{"formula": "Ga2InN2As", "sg": "P3m1", "xc": "PBE+D3(BJ)", "calculated electronic band gap [eV]": 0.00}
{"formula": "SnWS3Te", "sg": "P2_1/m", "xc": "HSE", "calculated electronic band gap [eV]": 0.00}
{"formula": "HfSSe", "case": "two-dimensional structure, +1.6% uniaxial strain along a shortest lattice vector", "xc": "SCAN", "calculated electronic band gap [eV]": 1.09}
{"formula": "BaLiB3S6", "sg": "Cc", "xc": "HSE06@PBE", "calculated electronic band gap [eV]": 3.90}